Compound, System, Theory, Remark, Result
single Cl2 molecule on pristine free-standing 2D SiO2 (hexagonal bilayer), -, transition-state theory on HSE06-D3(BJ) on r²SCAN+rVV10 geometries, "not checked against measurements; rough, by a factor of ten or more; no tunnelling", log₁₀ of the per-pore translocation rate in s⁻¹ from gas at 25 °C and 1 bar -25.2; log₁₀ of the per-pore translocation rate in s⁻¹ from gas at 400 °C and 1 bar -9.1
m-HfO2, "oxygen interstitial, charge 0, on the O site with 3 Hf at 2.04 to 2.14 Å", r²SCAN, -, q_Bader(O) for one atom 0.0 Å from the defect center -0.71 e; q_Bader(O) for one atom 1.5 Å from the defect center -0.71 e; q_Bader(Hf) for one atom 2.2 Å from the defect center 2.65 e; q_Bader(Hf) for one atom 2.3 Å from the defect center 2.65 e; q_Bader(Hf) for one atom 2.5 Å from the defect center 2.65 e; q_Bader(O) for one atom 2.5 Å from the defect center -1.28 e
"amorphous mixed oxide of indium, gallium and zinc in the atomic proportions 4:2:3", "In atom (bonded to 6 O; 3.85 Å from the defect) at an O vacancy (charge +2; the missing O was bonded to 3 In and 1 Ga; nearest metals In at 2.0 Å, In at 2.4 Å, In at 2.7 Å, Ga at 2.9 Å and In at 3.2 Å)", HSE06 on r²SCAN geometries, "such values missed their lab check, which had only other elements; a learned potential made the glass", ¹¹⁵In nuclear quadrupole coupling constant (C_Q) -168 MHz
"AlCl3 on hydroxyl-covered α-Al2O3 (1-102) with μ1-OH and bridging OH densities of 4.1 and 4.1 nm⁻², respectively", "coverage 0.82 per nm², intact", rev-vdW-DF2//r²SCAN+rVV10, "not checked against measurements; partly dissociated, with a bond stretched by over 18%; a bond of the surface opens", "adsorption energy E_ads, with ½ E(Al2Cl6) as the adsorbate reference -2.36 eV"